Q: What does rev-vdW-DF2 give for the reaction HfH(NH)* → HfH* + NH* on Hf/N-terminated HfN(100) (remark: this method missed its lab check)?
A: The activation barrier relative to the adsorbed reactant is 2.37 eV.

Task: estimate the r2SCAN+rVV10//rev-vdW-DF2 result for the reaction Al(C2H5)3* → Al(C2H5)2* + C2H5* on Al-terminated RuAl(100) precovered with 2.5 acac per nm² (1.61 nm² cell, acac: acetylacetonate) (remark: the same calculation in rev-vdW-DF2 missed its lab check on clean surfaces' barriers).
Answer: activation barrier relative to the adsorbed reactant 1.30 eV and energy of the activated complex relative to the reactant in the gas phase -0.16 eV

Q: What does rev-vdW-DF2 give for N2O(ads) → NO(ads) + N(ads) on Ru(0001) with 1.3 nm⁻² of preadsorbed 1,5-cyclooctadiene (1.59 nm² cell, cod: 1,5-cyclooctadiene) (remark: this method missed its lab check on clean surfaces' barriers)?
A: The activation barrier relative to the adsorbed reactant is 0.11 eV, the reverse activation energy relative to the separately adsorbed products is 2.24 eV and the energy of the activated complex relative to the reactant in the gas phase is -1.32 eV.

Q: What does rev-vdW-DF2 give for CHCC* → CH* + C2* on TaN(10-11) (ε phase, N-term.) (remark: this method missed its lab check)?
A: The activation barrier relative to the adsorbed reactant is 1.21 eV.

Q: What does RPBE//rev-vdW-DF2 give for the dissociation of adsorbed Ni(CH3)Cl into adsorbed NiCl and CH3 on the Al-terminated Ni2Al3(10-11) surface (remark: the saddle has no imaginary mode on a rigid slab)?
A: The activation barrier relative to the adsorbed reactant is 0.22 eV.

Q: What does r2SCAN+rVV10//rev-vdW-DF2 give for the reaction CO2* → CO* + O* on Ni/Si-terminated NiSi(111) precovered with 8.6 CO per nm² (1.16 nm² cell) (remark: the same calculation in rev-vdW-DF2 missed its lab check on clean surfaces' barriers; the layer rearranges into a higher form than its reference, and a lower one may exist)?
A: The activation barrier relative to the adsorbed reactant is 0.49 eV.

Task: estimate the optB88-vdW//rev-vdW-DF2 result for the reaction Si2H6* → 2 SiH3* on Ru/Si-terminated CsCl-type RuSi(110) precovered with 14.4 Si per nm² (surface cell area 0.97 nm²) (remark: the same calculation in rev-vdW-DF2 missed its lab check on clean surfaces' barriers; the surface itself rearranges).
Answer: activation barrier relative to the adsorbed reactant 1.25 eV, reverse activation energy relative to the separately adsorbed products 1.96 eV and energy of the activated complex relative to the reactant in the gas phase 0.79 eV

Task: estimate the r2SCAN+rVV10//rev-vdW-DF2 result for the reaction Ir(C2H4)2(Cp)* → Ir(C2H4)2* + (Cp)* on Ir(211) precovered with 1.6 (Cp) per nm² (1.82 nm² cell) (remark: the same calculation in rev-vdW-DF2 missed its lab check on clean surfaces' barriers; an adsorbate's ring lies on the surface, and has nearly left its metal; the barrier may be too high, as the path starts above the reactants' lowest state; the saddle has no imaginary mode on a rigid slab).
Answer: activation barrier relative to the adsorbed reactant 0.26 eV

Q: What does optB88-vdW//rev-vdW-DF2 give for the reaction Al(C2H5)2(dmap)* → Al(C2H5)2* + dmap* on Al/Cu-terminated θ-CuAl2(101) (dmap: 1-dimethylamino-2-propoxide) (remark: the same calculation in rev-vdW-DF2 missed its lab check)?
A: The activation barrier relative to the adsorbed reactant is 0.69 eV and the energy of the activated complex relative to the reactant in the gas phase is -1.04 eV.

Q: What does rev-vdW-DF2 give for the reaction Ni(CO)4* → Ni(CO)3* + CO* on Ni-terminated δ-Ni2Si(100) (axes b < a < c) precovered with 4.8 I per nm² (surface cell area 1.05 nm²) (remark: this method missed its lab check on clean surfaces' barriers; the layer rearranges into a higher form than its reference, and a lower one may exist; it may split as it lands; the saddle has no imaginary mode on a rigid slab)?
A: The activation barrier relative to the adsorbed reactant is 0.05 eV.

Task: estimate the optB88-vdW//rev-vdW-DF2 result for the reaction Si2H6* → 2 SiH3* on Si-terminated tetragonal WSi2(112) precovered with 14.5 Si per nm² (surface cell area 1.24 nm²) (remark: the same calculation in rev-vdW-DF2 missed its lab check on clean surfaces' barriers; the surface itself rearranges; the layer rearranges into a lower form than its reference; an adsorbed state may be short-lived; the search may have missed a lower arrangement of the layer).
Answer: activation barrier relative to the adsorbed reactant 1.18 eV

Q: What does RPBE//rev-vdW-DF2 give for HF(ad) → F(ad) + H(ad) on the Si-terminated tetragonal MoSi2(112) slab pre-dosed with 9.7 F per nm² (surface cell area 1.24 nm²) (remark: the surface itself rearranges; may include a further rebuilding of the surface)?
A: The activation barrier relative to the adsorbed reactant is 0.82 eV, the reverse activation energy relative to the separately adsorbed products is 1.37 eV, the energy of the activated complex relative to the reactant in the gas phase is 0.75 eV and the transition-state energy relative to that on the clean surface, both referenced to the gas phase is 0.36 eV.